First-principles data

Formula, Symmetry, System, Method, Result
InGaPAs, P3m1, +0.8% biaxial strain in the (10-10) plane, r2SCAN meta-GGA, "energy relative to the unstrained cell 1.394 meV/atom; mean in-plane stress, positive in tension 1.140 GPa"
rhombohedral As2SSe2, "R-3m, No. 166", under biaxial strain of -2.25% in the (0001) plane, rev-vdW-DF2, "energy relative to the unstrained cell 9.424 meV/atom; mean in-plane stress, positive in tension -3.047 GPa"
ruthenium (Ru), -, -1.5% uniaxial strain parallel to [11-20], EAM (force field), "energy relative to the unstrained cell 4.436 meV/atom; uniaxial stress, positive in tension -6.825 GPa"
monoclinic Na2LaScSeS3, "Pm, No. 6", under biaxial strain of +2% in the (010) plane, PET-OMat-S (machine-learned potential), "energy relative to the unstrained cell 4.873 meV/atom; mean in-plane stress, positive in tension 1.598 GPa"
AgAlO2, P63/mmc, +1.12% shear strain between [11-20] and [0001], r2SCAN meta-GGA, energy relative to the unstrained cell 0.098 meV/atom; shear stress 0.203 GPa
LaFeF6, Fm-3m, +1.6% biaxial strain in the (110) plane, PET-OMat-S (machine-learned potential), "energy relative to the unstrained cell 3.407 meV/atom; mean in-plane stress, positive in tension 1.694 GPa"
Na3In2GaO6, P-31m, +2% uniaxial strain along [0001], MACE-MPA-0 (machine-learned potential), "energy relative to the unstrained cell 2.908 meV/atom; uniaxial stress, positive in tension 3.676 GPa"
chalcopyrite zinc tin arsenide, -, under biaxial strain of +1% in the (001) plane, optPBE-vdW, "energy relative to the unstrained cell 1.140 meV/atom; mean in-plane stress, positive in tension 0.731 GPa"
tetragonal aluminum thiophosphate (AlPS4), "I-4, No. 82", under biaxial strain of +0.5% in the (001) plane, r2SCAN meta-GGA, "energy relative to the unstrained cell 0.041 meV/atom; mean in-plane stress, positive in tension 0.117 GPa"
La2Y2O4TeSe, Amm2, -2% biaxial strain in the (001) plane, MACE-MPA-0+D3(BJ) (machine-learned potential), "energy relative to the unstrained cell 9.994 meV/atom; mean in-plane stress, positive in tension -4.260 GPa"
rhombohedral zinc sulfide (ZnS), "R3m, No. 160", under biaxial strain of +3% in the (0001) plane, r2SCAN+D3(BJ)-ATM, "energy relative to the unstrained cell 17.00 meV/atom; mean in-plane stress, positive in tension 4.499 GPa"
ScAl5N6, P-4m2, +0.8% biaxial strain in the (110) plane, PET-MAD-S 1.6 (machine-learned potential), "energy relative to the unstrained cell 1.217 meV/atom; mean in-plane stress, positive in tension 2.100 GPa"
trigonal HgZn7S6Te2, "P3m1, No. 156", under biaxial strain of +3% in the (0001) plane, PET-OMat-S+D3(BJ) (machine-learned potential), "energy relative to the unstrained cell 13.79 meV/atom; mean in-plane stress, positive in tension 3.168 GPa"
wurtzite indium arsenide, "P6_3mc, No. 186", +1.6% uniaxial strain parallel to [0001], GFN1-xTB (tight binding), "energy relative to the unstrained cell 1.495 meV/atom; uniaxial stress, positive in tension 1.078 GPa"
monoclinic SnPbGe3Si3, "Pm, No. 6", under biaxial strain of -0.8% in the (001) plane, WC, "energy relative to the unstrained cell 1.478 meV/atom; mean in-plane stress, positive in tension -1.140 GPa"
ZrCoBi, F-43m, "+2% uniaxial strain along [110], other dimensions held", DFT (PBEsol), "energy relative to the unstrained cell 5.129 meV/atom; uniaxial stress, positive in tension 4.173 GPa"